Simulation summary

| compound | system | theory | remark | mean Y ECoN | average length of the bonds formed by yttrium [Å] | mean QTAIM charge of Y [e] | distance between the two closest Y atoms [Å] | d_min(Y–V_O) [Å] | mean change in the vectors of bonds distant from the dopant sites [Å] |
|---|---|---|---|---|---|---|---|---|---|
| isolated slab of 6 cation layers cleaved from bulk Fm-3m fluorite CeO₂ parallel to (111) | Y-doped on Ce sites in a 1×2 cell, 2 Y and 1 O vacancy per 102 Å² cell, bare, dopants in the middle layers | r²SCAN+rVV10 | not checked against measurements | 6.95 | 2.311 | 2.23 | 4.08 | 2.50 | 0.02 |
| a free-standing (001) film of 6 cation layers cut from antipolar orthorhombic (Pbca) Hf0.5Zr0.5O2 | indexed on a 10.0 × 5.2 × 5.1 Å cell, Hf and Zr in alternate planes, bare, doped with 2 Y for Hf and 1 O vacancy per 53 Å² cell, dopants in the middle layers | r²SCAN+rVV10 | not checked against measurements | 7.0 | 2.290 | 2.25 | 4.85 | 3.25 | 0.13 |